Computed values

Q: What does r²SCAN+D3(BJ)-ATM give for substitutional Cd on the Ag site (Cd_{Ag}) (site 3 of 3) in CaAg6Al6 (C2/m, #12) (1 in 12)?
A: The density of states within about 0.4 eV of the Fermi level is 0.270 states/eV per atom.

Q: What does PBEsol give for Lu8O8H3F5 (R3m, #160)?
A: The longitudinal speed of sound in a polycrystal is 4.935 km/s, the transverse speed of sound in a polycrystal is 2.608 km/s and the elastic Debye temperature is 378.5 K.

Q: What does r²SCAN give for YPo(10-10) surface (Fm-3m, #225) (6.3 Å film)?
A: The density of states within about 0.2 eV of the Fermi level is 0.756 states/eV per atom.

Q: What does r²SCAN give for a neutral Ti-on-Nb antisite (site 2 of 3) in Nb3TiC2Ge2 (P3m1) (32-atom cell)?
A: The mean outward shift of the defect site's first shell of neighbours is -0.036 Å and the largest shift of a host atom is 0.037 Å.

Task: estimate the r²SCAN result for a neutral Li interstitial (Li_{i}) in Sc2FeS4 (I41/amd, #141) (28-atom cell, from the pure elements) (remark: doubtful: it includes the strain energy of another functional's geometry).
Answer: formation energy -1.95 eV

Task: estimate the r²SCAN result for a neutral O monovacancy (V_{O}) in Ba6Bi3O2 (I4/mmm, #139) (33-atom cell).
Answer: density of states within about 0.4 eV of the Fermi level 0.463 states/eV per atom

Q: What does PET-MAD-S 1.6 (machine-learned potential) give for a neutral Si-on-Ge antisite (site 4 of 7) in Ge7Si4C (Cm) (36-atom cell, from the pure elements)?
A: The formation energy is -0.29 eV.

Q: What does r²SCAN give for a neutral Co monovacancy (V_{Co}) in Ta4IrCo (P4/mcc, #124) (24-atom cell, from the pure elements)?
A: The formation energy is 2.82 eV.